Calculated properties

Task: estimate the r²SCAN result for Zr₂IrZn (P2₁/m, No. 11).
Answer: ρλ product along the least favorable axis 32.7 ×10⁻¹⁶ Ω m²

Task: estimate the r²SCAN result for Ca₂NiCu₃Ga₄ (P-4m2, No. 115).
Answer: ρλ product along the least favorable axis 21.9 ×10⁻¹⁶ Ω m²